crystal	case	functional	remark	computed mean position of the majority-spin V d level in the band gap with respect to the valence band top [eV]	computed bottom of the V d level in the majority-spin channel within the bandgap, relative to the valence band maximum [eV]	computed upper edge of the majority-spin vanadium d level in the band gap above the valence-band maximum [eV]	electron filling of the spin-majority V d-derived gap level [%]	vanadium share of the majority-spin V d band in the band gap [%]
bulk ZnO (P63mc) in which vanadium occupies 2.78% of the zinc positions (impurity density 1.2×10²¹ cm⁻³)	without spin-orbit coupling, periodic arrangement of neutral dopant atoms, undoped bulk r2SCAN cell dimensions	LAK on r²SCAN geometries	not checked against measurements	1.28	1.27	1.30	100	80